DFT results

Task: estimate the rev-vdW-DF2 result for NbCl$_{5}$ on Si-terminated NbSi$_{2}$(10$\bar{1}$2).
Answer: zero-point energy change on adsorption 0.03 eV, net Bader charge on the adsorbate -1.52 e, work function change on adsorption (one adsorbate per 1.53 nm²) 0.59 eV and highest harmonic wavenumber of the adsorbate 326 cm-1

Task: estimate the rev-vdW-DF2 result for SiH$_{2}$F$_{2}$ on Ni-terminated δ-Ni$_{2}$Si(100), axes b < a < c.
Answer: zero-point energy change on adsorption -0.03 eV, net Bader charge on the adsorbate -0.07 e, work function change on adsorption (one adsorbate per 1.05 nm²) 0.63 eV and highest harmonic wavenumber of the adsorbate 1803 cm-1

Task: estimate the rev-vdW-DF2 result for Al(acac)I2 adsorbed on Al-terminated θ-CuAl2(001) (acac: acetylacetonate) (remark: an adsorbate has partly split).
Answer: zero-point energy change on adsorption -0.03 eV, net Bader charge on the adsorbate -2.17 e, work function change on adsorption (one adsorbate per 1.83 nm²) 0.34 eV and highest harmonic wavenumber of the adsorbate 3060 cm-1

Q: What does rev-vdW-DF2 give for WOF adsorbed on Si-terminated t-WSi$_{2}$(112)?
A: The zero-point energy change on adsorption is 0.05 eV, the net Bader charge on the adsorbate is -0.80 e, the work function change on adsorption (one adsorbate per 1.24 nm²) is 0.32 eV and the highest harmonic wavenumber of the adsorbate is 603 cm-1.

Task: estimate the rev-vdW-DF2 result for AlH(CH3)2 adsorbed on Al-terminated γ-TiAl(110).
Answer: zero-point energy change on adsorption 0.02 eV, net Bader charge on the adsorbate -1.14 e, work function change on adsorption (one adsorbate per 1.37 nm²) -0.16 eV and highest harmonic wavenumber of the adsorbate 3000 cm-1

Q: What does rev-vdW-DF2 give for Al(N(CH3)2)2(EtCp) adsorbed on Al/Ni-terminated NiAl(110)?
A: The zero-point energy change on adsorption is 0.06 eV, the net Bader charge on the adsorbate is -0.34 e, the work function change on adsorption (one adsorbate per 1.64 nm²) is -0.77 eV and the highest harmonic wavenumber of the adsorbate is 3151 cm-1.

Q: What does rev-vdW-DF2 give for SiCl$_{3}$F on Si-terminated NiSi$_{2}$(111)?
A: The zero-point energy change on adsorption is 0.02 eV, the net Bader charge on the adsorbate is -0.05 e, the work function change on adsorption (one adsorbate per 1.15 nm²) is 0.08 eV and the highest harmonic wavenumber of the adsorbate is 899 cm-1.

Q: What does rev-vdW-DF2 give for AlH$_{3}$(N(CH$_{3}$)$_{3}$)* on mixed Al/Sc-terminated Al$_{3}$Sc(111) (remark: some starts fell apart, so it may be short-lived)?
A: The zero-point energy change on adsorption is 0.03 eV, the net Bader charge on the adsorbate is -0.37 e, the work function change on adsorption (one adsorbate per 1.16 nm²) is -1.22 eV and the highest harmonic wavenumber of the adsorbate is 3043 cm-1.

Task: estimate the rev-vdW-DF2 result for adsorbed SiBr$_{3}$Cl on silicon-terminated MoSi$_{2}$(10$\bar{1}$1) (hexagonal polymorph).
Answer: zero-point energy change on adsorption 0.02 eV, net Bader charge on the adsorbate -0.02 e, work function change on adsorption (one adsorbate per 1.07 nm²) -0.13 eV and highest harmonic wavenumber of the adsorbate 562 cm-1

Task: estimate the rev-vdW-DF2 result for the SiO adsorbate on the Al/Rh-terminated RhAl(110) facet.
Answer: zero-point energy change on adsorption 0.06 eV, net Bader charge on the adsorbate -0.29 e, work function change on adsorption (one adsorbate per 1.01 nm²) 0.10 eV and highest harmonic wavenumber of the adsorbate 871 cm-1

Q: What does rev-vdW-DF2 give for the SiCl$_{3}$N(CH$_{3}$)$_{2}$ adsorbate on (021)-oriented C49 TiSi$_{2}$ terminated by its Si plane (lattice constants a < c < b)?
A: The zero-point energy change on adsorption is 0.02 eV, the net Bader charge on the adsorbate is -0.01 e, the work function change on adsorption (one adsorbate per 1.36 nm²) is -0.33 eV and the highest harmonic wavenumber of the adsorbate is 3030 cm-1.

Task: estimate the rev-vdW-DF2 result for Al(C$_{2}$H$_{5}$)F$_{2}$ on Al-terminated Al$_{3}$Ti(110).
Answer: zero-point energy change on adsorption 0 eV, net Bader charge on the adsorbate -1.03 e, work function change on adsorption (one adsorbate per 1.4 nm²) 0.14 eV and highest harmonic wavenumber of the adsorbate 2966 cm-1

Q: What does rev-vdW-DF2 give for SiO adsorbed on Si-terminated TaSi2(10-12)?
A: The zero-point energy change on adsorption is 0.04 eV, the net Bader charge on the adsorbate is -1.02 e, the work function change on adsorption (one adsorbate per 1.53 nm²) is -0.03 eV and the highest harmonic wavenumber of the adsorbate is 529 cm-1.

Q: What does rev-vdW-DF2 give for the MoO$_{2}$/Mo(321) adsorption system?
A: The zero-point energy change on adsorption is 0.04 eV, the net Bader charge on the adsorbate is -1.56 e, the work function change on adsorption (one adsorbate per 1.11 nm²) is 0.03 eV and the highest harmonic wavenumber of the adsorbate is 538 cm-1.

Q: What does rev-vdW-DF2 give for cyclo[CH(CH$_{2}$CH$_{3}$)CH$_{2}$CH$_{2}$CH$_{2}$CH$_{2}$] adsorbate on the Si-terminated IrSi(011) facet (axes b < a < c)?
A: The zero-point energy change on adsorption is -0.03 eV, the net Bader charge on the adsorbate is -0.03 e, the work function change on adsorption (one adsorbate per 1.57 nm²) is -0.25 eV and the highest harmonic wavenumber of the adsorbate is 3001 cm-1.

Q: What does rev-vdW-DF2 give for [CH3][N]1[SiH]2[N]([CH3])[C]12[CH3] adsorbed on Ir(111) (remark: a pose with a barely broken bond is lower; some starts fell apart, so it may be short-lived)?
A: The zero-point energy change on adsorption is 0.03 eV, the net Bader charge on the adsorbate is 0.63 e, the work function change on adsorption (one adsorbate per 1.03 nm²) is -1.29 eV and the highest harmonic wavenumber of the adsorbate is 3026 cm-1.

Q: What does rev-vdW-DF2 give for cyclo[CH(SiH3)CHCHCHCH] adsorbed on Sc/Si-terminated ScSi(010) (axes c < a < b) (remark: the program warned about an electronic state)?
A: The zero-point energy change on adsorption is -0.07 eV, the net Bader charge on the adsorbate is -1.17 e, the work function change on adsorption (one adsorbate per 1.16 nm²) is 0.38 eV and the highest harmonic wavenumber of the adsorbate is 3119 cm-1.

Q: What does rev-vdW-DF2 give for SiO on Si-terminated CoSi$_{2}$(111)?
A: The zero-point energy change on adsorption is 0.05 eV, the net Bader charge on the adsorbate is -0.65 e, the work function change on adsorption (one adsorbate per 1.12 nm²) is 0.11 eV and the highest harmonic wavenumber of the adsorbate is 697 cm-1.

Q: What does rev-vdW-DF2 give for SiBr4 adsorbed on Si-terminated ZrSi2(021) (axes c < a < b)?
A: The zero-point energy change on adsorption is 0.01 eV, the net Bader charge on the adsorbate is -0.06 e, the work function change on adsorption (one adsorbate per 0.92 nm²) is -0.39 eV and the highest harmonic wavenumber of the adsorbate is 470 cm-1.

Q: What does rev-vdW-DF2 give for SiF2 adsorbed on Si-terminated Mo3Si(110)?
A: The zero-point energy change on adsorption is 0.05 eV, the net Bader charge on the adsorbate is -0.13 e, the work function change on adsorption (one adsorbate per 1.35 nm²) is 0.41 eV and the highest harmonic wavenumber of the adsorbate is 828 cm-1.

Task: estimate the rev-vdW-DF2 result for CH3NH2 adsorbed on Hf/N-terminated HfN(100) (remark: the program warned about an electronic state).
Answer: zero-point energy change on adsorption 0.07 eV, net Bader charge on the adsorbate -0.04 e, work function change on adsorption (one adsorbate per 1.03 nm²) -0.39 eV and highest harmonic wavenumber of the adsorbate 3354 cm-1

Q: What does rev-vdW-DF2 give for the NH$_{3}$–NiSi(010) adsorption system (nickel/silicon surface termination, Miller indices in the b < a < c setting)?
A: The zero-point energy change on adsorption is 0.11 eV, the net Bader charge on the adsorbate is -0.03 e, the work function change on adsorption (one adsorbate per 1.16 nm²) is -0.79 eV and the highest harmonic wavenumber of the adsorbate is 3377 cm-1.

Q: What does rev-vdW-DF2 give for CO* on the Mo/N-terminated β-Mo$_{2}$N(001) surface?
A: The zero-point energy change on adsorption is 0.04 eV, the net Bader charge on the adsorbate is -1.09 e, the work function change on adsorption (one adsorbate per 1.08 nm²) is 0.35 eV and the highest harmonic wavenumber of the adsorbate is 1281 cm-1.

Task: estimate the rev-vdW-DF2 result for Al(Me-amd)I2 on IrAl(110) terminated by both Al and Ir (Me-amd: N,N'-dimethylacetamidinate) (remark: an adsorbate has partly split; some starts fell apart, so it may be short-lived).
Answer: zero-point energy change on adsorption 0.04 eV, net Bader charge on the adsorbate 0.11 e, work function change on adsorption (one adsorbate per 1.02 nm²) -0.95 eV and highest harmonic wavenumber of the adsorbate 3046 cm-1

Q: What does rev-vdW-DF2 give for CH$_{3}$F on Al-terminated Al$_{3}$Ta(110)?
A: The zero-point energy change on adsorption is 0.03 eV, the net Bader charge on the adsorbate is -0.10 e, the work function change on adsorption (one adsorbate per 1.4 nm²) is -0.44 eV and the highest harmonic wavenumber of the adsorbate is 3078 cm-1.

Q: What does rev-vdW-DF2 give for the WOCl$_{3}$/W(110) adsorption system?
A: The zero-point energy change on adsorption is 0.03 eV, the net Bader charge on the adsorbate is -1.23 e, the work function change on adsorption (one adsorbate per 1.14 nm²) is 0.20 eV and the highest harmonic wavenumber of the adsorbate is 633 cm-1.

Task: estimate the rev-vdW-DF2 result for the SiH$_{2}$Cl$_{2}$ adsorbate on the Si/Ti-terminated Ti$_{5}$Si$_{3}$(0001) facet (remark: the program warned about an electronic state; some starts fell apart, so it may be short-lived).
Answer: zero-point energy change on adsorption -0.01 eV, net Bader charge on the adsorbate -1.07 e, work function change on adsorption (one adsorbate per 1.44 nm²) 0.46 eV and highest harmonic wavenumber of the adsorbate 1407 cm-1

Q: What does rev-vdW-DF2 give for cyclo[CH(CH(CH3)2)CH2CH2CH(CH3)CH2CH2] adsorbed on Ru(10-15)?
A: The zero-point energy change on adsorption is -0.12 eV, the net Bader charge on the adsorbate is -0.02 e, the work function change on adsorption (one adsorbate per 1.69 nm²) is -0.72 eV and the highest harmonic wavenumber of the adsorbate is 3023 cm-1.

Task: estimate the rev-vdW-DF2 result for AlCl3 on Rh(211) (remark: some starts fell apart, so it may be short-lived).
Answer: zero-point energy change on adsorption 0.01 eV, net Bader charge on the adsorbate 0.26 e, work function change on adsorption (one adsorbate per 1.07 nm²) 0.23 eV and highest harmonic wavenumber of the adsorbate 377 cm-1

Task: estimate the rev-vdW-DF2 result for RuF4 on Al-terminated RuAl(100).
Answer: zero-point energy change on adsorption 0.04 eV, net Bader charge on the adsorbate -2.86 e, work function change on adsorption (one adsorbate per 1.07 nm²) 0.91 eV and highest harmonic wavenumber of the adsorbate 457 cm-1

Q: What does rev-vdW-DF2 give for the Ni(CO)$_{4}$/Ni(111) adsorption system (remark: some starts fell apart, so it may be short-lived)?
A: The zero-point energy change on adsorption is -0.02 eV, the net Bader charge on the adsorbate is -0.58 e, the work function change on adsorption (one adsorbate per 0.85 nm²) is 0.32 eV and the highest harmonic wavenumber of the adsorbate is 2072 cm-1.

Q: What does rev-vdW-DF2 give for iPr-dad adsorbed on Al/Co-terminated CoAl(110) (iPr-dad: 1,4-diisopropyl-1,4-diazabutadiene)?
A: The zero-point energy change on adsorption is 0 eV, the net Bader charge on the adsorbate is -1.63 e, the work function change on adsorption (one adsorbate per 1.6 nm²) is -0.75 eV and the highest harmonic wavenumber of the adsorbate is 3013 cm-1.